First-principles data

Within r2SCAN, C solute atom in the Σ9 (221)/[11̄0] symmetric tilt GB of face-centred cubic Cu (solute in place of a boundary-plane Cu atom, 1 per 0.77 nm²) (remark: this method missed its lab check) is found to have a segregation energy from an interstitial site in bulk Cu (negative if bound) of -0.06 eV.